Calculated properties

Crystal	System	Theory	Result
one In atom on free-standing monolayer 1H-MoS2 with two S vacancies, one in each face and as close as they can be, at 2% biaxial tension	where it lands	r²SCAN+rVV10	net Bader charge of In 0.54 e; m_Hirshfeld(In) 0.01 Bohr magnetons; total spin moment of the cell 1 Bohr magnetons; shortest In-S distance 3.36 Å; shortest In-Mo distance 3.38 Å
hexagonal gallium(III) nitride	In-on-Ga substitution next to an Al-on-Ga substitution, charge 0, atom: In with 4 N at 2.11 Å, part of the defect	r²SCAN	In Bader charge q (ground state) 1.54 e